Q: What does ωB97M-V//r2SCAN+rVV10 give for the etch reaction SnF4(s) + THF(g) → SnF4(THF)(g) of bulk SnF4 [I4/mmm] (remark: only r2SCAN+rVV10 has a lab check's verdict)?
A: The overall reaction energy, normalised to the number of atoms removed is 0.84 eV.

Q: What does HSE06-D3(BJ)//r2SCAN+rVV10 give for the reaction Y* + 3 CF3COOH(g) → Y vacancy holding 3 H + Y(CF3COO)3(g) at a top Y atom (originally bonded to 5 O) on clean Y$_2$O$_3$(111) surface of the bixbyite phase (1.94 nm² slab cell) (remark: r2SCAN+rVV10 missed its lab check on which materials etch)?
A: The overall reaction energy, normalised to the number of atoms removed is -0.80 eV.